Simulation summary

| compound | symmetry | system | functional | d ln ρe-ph/dT at T = 300 K (r2SCAN, SOC-corrected where applicable) [% per K] |
|---|---|---|---|---|
| Au1 La5 Te4 | I4/mmm | spin-orbit: if heavy | Ziman's formula (on r2SCAN's electron-phonon coupling, with PBEsol's spin-orbit correction) | 0.340 |
| Sc4AsTe3 | Cmmm | - | Ziman's formula (on r2SCAN's electron-phonon coupling, with PBEsol's spin-orbit correction) | 0.360 |
| B2 W1 | R-3m | spin-orbit: if heavy | Ziman's formula (on r2SCAN's electron-phonon coupling, with PBEsol's spin-orbit correction) | 0.501 |
| Al2 Mo1 Re1 Si2 | P4mm | spin-orbit: if heavy | Ziman's formula (on r2SCAN's electron-phonon coupling, with PBEsol's spin-orbit correction) | 0.384 |
| Ga1 Pt2 | Fm-3m | spin-orbit: if heavy | Ziman's formula (on r2SCAN's electron-phonon coupling, with PBEsol's spin-orbit correction) | 0.348 |
| Ag3 Li1 Mg3 Pt1 | R-3m | spin-orbit: if heavy | Ziman's formula (on r2SCAN's electron-phonon coupling, with PBEsol's spin-orbit correction) | 0.348 |
| Mo1 N1 Ta1 | P4/nmm | spin-orbit: if heavy | Ziman's formula (on r2SCAN's electron-phonon coupling, with PBEsol's spin-orbit correction) | 0.387 |
| Mo1 Nb1 Ta1 W1 | F-43m | spin-orbit: if heavy | Ziman's formula (on r2SCAN's electron-phonon coupling, with PBEsol's spin-orbit correction) | 0.370 |
| Ga5 Rh5 Sb1 | P3m1 | spin-orbit: if heavy | Ziman's formula (on r2SCAN's electron-phonon coupling, with PBEsol's spin-orbit correction) | 0.354 |
| B4 Hf1 O1 Sc2 | R-3m | spin-orbit: if heavy | Ziman's formula (on r2SCAN's electron-phonon coupling, with PBEsol's spin-orbit correction) | 0.511 |
| Tc1 Ti1 W2 | F-43m | spin-orbit: if heavy | Ziman's formula (on r2SCAN's electron-phonon coupling, with PBEsol's spin-orbit correction) | 0.384 |
| Pt3 Te4 | P-3m1 | spin-orbit: if heavy | Ziman's formula (on r2SCAN's electron-phonon coupling, with PBEsol's spin-orbit correction) | 0.347 |
| N1 Ta1 | P-62m | spin-orbit: if heavy | Ziman's formula (on r2SCAN's electron-phonon coupling, with PBEsol's spin-orbit correction) | 0.438 |
| Al2 C1 Ta3 | P4_132 | - | Ziman's formula (on r2SCAN's electron-phonon coupling, with PBEsol's spin-orbit correction) | 0.384 |
| Sc3TeS | P21/m | - | Ziman's formula (on r2SCAN's electron-phonon coupling, with PBEsol's spin-orbit correction) | 0.368 |
| Au2 Pd7 Y3 | P4/mmm | spin-orbit: if heavy | Ziman's formula (on r2SCAN's electron-phonon coupling, with PBEsol's spin-orbit correction) | 0.351 |
| Au4 Hf1 Sc1 | P4/mmm | spin-orbit: if heavy | Ziman's formula (on r2SCAN's electron-phonon coupling, with PBEsol's spin-orbit correction) | 0.345 |
| As1 Pt6 Sb1 Te2 | R3m | spin-orbit: if heavy | Ziman's formula (on r2SCAN's electron-phonon coupling, with PBEsol's spin-orbit correction) | 0.345 |
| WMoAlB2 | Cmcm | spin-orbit: if heavy | Ziman's formula (on r2SCAN's electron-phonon coupling, with PBEsol's spin-orbit correction) | 0.442 |
| LaInBiSb | P21/m | spin-orbit: if heavy | Ziman's formula (on r2SCAN's electron-phonon coupling, with PBEsol's spin-orbit correction) | 0.342 |
| Hf1 Mg2 N2 | P-3m1 | spin-orbit: if heavy | Ziman's formula (on r2SCAN's electron-phonon coupling, with PBEsol's spin-orbit correction) | 0.476 |
| HfTaB2 | Amm2 | spin-orbit: if heavy | Ziman's formula (on r2SCAN's electron-phonon coupling, with PBEsol's spin-orbit correction) | 0.448 |
| V2WRe | Fm-3m | spin-orbit: if heavy | Ziman's formula (on r2SCAN's electron-phonon coupling, with PBEsol's spin-orbit correction) | 0.400 |
| Ge4 Ni4 Th3 | Immm | - | Ziman's formula (on r2SCAN's electron-phonon coupling, with PBEsol's spin-orbit correction) | 0.351 |